Relaxed structures from a DFT study of Hf on Al's site next to Mg on Al's site in AlN (P63mc)

They can include metastable forms, forms that only their symmetry keeps from distorting, and reference structures, such as a clean host or a free molecule. Many lattices were held, and may come from another functional. Learned potentials proposed many of the starting structures, and made any amorphous part.

A supercell with the defect (78 Al, 1 Hf, 1 Mg and 80 N atoms), relaxed in r2SCAN:
160
Lattice="-12.4285 0 0 6.2142 -5.3817 9.9579 -1.5536 13.4542 0" pbc="T T T"
Al -12.419 1.795 0.008
Al -9.326 1.796 0.006
Al -6.242 1.811 0.029
Al -3.079 1.811 0.006
Al -10.876 4.483 0.001
Al -7.774 4.491 0.004
Al -4.662 4.493 0.006
Al -1.545 4.492 0.005
Al -12.425 7.18 0.015
Al -9.323 7.172 0.001
Al -6.216 7.176 0.002
Al -3.107 7.174 0.002
Al -10.877 9.867 0.036
Al -7.769 9.859 0
Al -4.66 9.858 0.001
Al -1.549 9.864 0.013
Al -6.216 12.523 0.029
Al -3.103 12.552 0.004
N -10.882 -0.887 1.884
N -7.754 -0.888 1.884
N -4.66 -0.903 1.91
N -1.559 -0.897 1.899
N -9.319 1.791 1.9
N -6.216 1.8 1.908
N -3.106 1.795 1.898
N 0.001 1.796 1.903
N -10.873 4.476 1.898
N -7.766 4.481 1.899
N -4.664 4.486 1.902
N -1.553 4.479 1.899
N -9.317 7.161 1.886
N -6.216 7.175 1.899
N -3.112 7.172 1.898
N 0 7.171 1.918
N -10.878 9.866 1.947
N -7.759 9.871 1.884
N -4.664 9.868 1.893
N -1.556 9.867 1.915
Al -10.875 0.899 2.495
Al -7.767 0.897 2.501
Al -4.66 0.897 2.488
Al -1.553 0.899 2.489
Al -9.318 3.584 2.492
Al -6.214 3.592 2.5
Al -3.11 3.587 2.489
Al 0.001 3.587 2.492
Al -10.864 6.27 2.482
Al -7.767 6.274 2.496
Al -4.665 6.279 2.493
Al -1.563 6.269 2.484
Al -9.297 8.953 2.498
Al -6.216 8.969 2.491
Al -3.119 8.966 2.482
Al -0.013 8.961 2.542
Al -10.873 11.692 2.498
Al -7.774 11.655 2.497
Al -4.659 11.656 2.496
Al -1.552 11.671 2.482
N -9.318 -1.637 4.346
N -9.192 8.891 4.346
N -6.215 -1.794 4.393
N -3.109 -1.79 4.392
N -0.007 -1.769 4.377
N -7.749 0.927 4.392
N -4.661 0.895 4.387
N -1.56 0.906 4.387
N 1.54 0.926 4.392
N -9.314 3.582 4.389
N -6.205 3.589 4.393
N -3.118 3.577 4.386
N -0.004 3.591 4.391
N -7.75 6.248 4.393
N -1.584 6.24 4.378
N -4.662 6.275 4.391
N 1.57 6.258 4.378
N -0.114 8.902 4.449
N -6.195 8.966 4.385
N -3.146 8.964 4.375
Al -0.015 7.106 4.916
Al -1.615 9.888 4.916
Mg 1.605 9.898 4.893
Al -7.767 -0.869 4.974
Al -4.666 -0.896 4.979
Al -1.562 -0.883 4.974
Al 1.559 -0.873 4.968
Al -9.317 1.791 4.978
Al -6.204 1.803 4.984
Al -3.115 1.791 4.98
Al -0.007 1.8 4.978
Al -7.76 4.471 4.984
Al -4.66 4.486 4.981
Al -1.568 4.461 4.976
Al 1.561 4.469 4.974
Al -9.299 7.166 4.967
Al -6.215 7.174 4.976
Al -3.113 7.174 4.968
Al -7.753 9.852 4.97
Al -4.674 9.871 4.976
N -0.143 -3.497 6.827
N 0.006 6.999 6.825
N -6.188 -3.583 6.877
N -3.135 -3.577 6.876
N -7.745 -0.866 6.882
N -4.664 -0.89 6.879
N -1.58 -0.866 6.874
N 1.549 -0.895 6.883
N -6.205 1.807 6.885
N -3.12 1.794 6.88
N -0.004 1.787 6.878
N 3.114 1.784 6.882
N -1.57 4.443 6.877
N 1.569 4.442 6.876
N -7.763 4.476 6.886
N -4.66 4.489 6.881
N -9.32 7.167 6.883
N -6.212 7.174 6.882
N -3.1 7.18 6.878
N 3.225 -3.518 6.961
Hf -0.009 8.961 7.366
Al -6.211 -1.792 7.465
Al -3.118 -1.784 7.467
Al -0.035 -1.728 7.468
Al 3.138 -1.736 7.479
Al -7.753 0.911 7.475
Al -4.666 0.897 7.474
Al -1.566 0.914 7.469
Al 1.553 0.902 7.467
Al -6.207 3.592 7.481
Al -3.125 3.575 7.478
Al 0 3.573 7.466
Al 3.121 3.568 7.474
Al -1.584 6.214 7.465
Al 1.592 6.213 7.466
Al -7.761 6.269 7.47
Al -4.663 6.275 7.473
Al -9.261 8.966 7.479
Al -6.217 8.969 7.47
Al -3.172 8.976 7.469
N -4.657 -4.485 9.367
N -1.556 -4.481 9.362
N 1.545 -4.49 9.43
N 4.676 -4.492 9.381
N -6.214 -1.796 9.368
N -3.107 -1.793 9.367
N -0.003 -1.789 9.365
N 3.109 -1.775 9.382
N -4.664 0.896 9.373
N -1.554 0.9 9.366
N 1.552 0.901 9.368
N 4.666 0.904 9.377
N -6.209 3.591 9.382
N -3.115 3.588 9.378
N 0 3.586 9.363
N 3.112 3.586 9.374
N -7.766 6.273 9.37
N -4.657 6.275 9.373
N -1.553 6.274 9.356
N 1.554 6.274 9.363
Al -6.214 7.177 9.956
Al -3.105 7.176 9.957
